Calculations on hexagonal yttrium aluminum telluride Y6AlTe2 [P-62m, no. 189] with r2SCAN+rVV10 yield a D(EF) with spin-orbit interaction of 0.76 per eV per atom.
With r²SCAN, we obtain for cubic Zr-Ag-Au-Zn compound ZrAgAuZn [F-43m, no. 216] a D(EF) with spin-orbit interaction of 0.41 per eV per atom.
With r²SCAN, we obtain for tetragonal Pd-Au-Bi compound PdAu2Bi [P4/mmm, no. 123] a D(EF) with spin-orbit interaction of 0.39 per eV per atom.
Calculations on orthorhombic Ca-Mg-Pt compound CaMg2Pt [Cmcm, no. 63] with r²SCAN yield a D(EF) with spin-orbit interaction of 0.53 per eV per atom and a cohesive energy Ec including the spin-orbit interaction of 3.32 eV per atom.
Calculations on triclinic Cr-Au-Zn compound CrAu6Zn2 [P-1, no. 2] with r²SCAN yield a D(EF) with spin-orbit interaction of 0.30 per eV per atom.
Calculations on rhombohedral ordered PtGa0.25Al0.75 [R3, no. 146] with r²SCAN yield a D(EF) with spin-orbit interaction of 0.17 per eV per atom.
With r²SCAN, we obtain for orthorhombic Nb-Ru-Ir compound Nb3Ru3Ir2 [Pmmm, no. 47] a D(EF) with spin-orbit interaction of 0.60 per eV per atom and a cohesive energy Ec including the spin-orbit interaction of 6.67 eV per atom.
With r²SCAN, we obtain for orthorhombic Sr-Ir-Pt-Al compound SrIrPtAl5 [Imm2, no. 44] a D(EF) with spin-orbit interaction of 0.39 per eV per atom.
Calculations on tetragonal Ru-Rh-Pt compound RuRh2Pt [I4/mmm, no. 139] with r²SCAN yield a D(EF) with spin-orbit interaction of 1.04 per eV per atom and a cohesive energy Ec including the spin-orbit interaction of 5.45 eV per atom.
With r²SCAN, we obtain for tetragonal Y-Mg-Pt compound YMg2Pt3 [P4/mmm, no. 123] a D(EF) with spin-orbit interaction of 0.28 per eV per atom and a cohesive energy Ec including the spin-orbit interaction of 4.77 eV per atom.
Calculations on tetragonal strontium zinc antimonide Sr4Zn3Sb8 [I-42m, no. 121] with r2SCAN+rVV10 yield a D(EF) with spin-orbit interaction of 0.47 per eV per atom.
With r2SCAN+rVV10, we obtain for monoclinic barium platinum phosphide Ba3PtP [P21/c, no. 14] a D(EF) with spin-orbit interaction of 0.44 per eV per atom.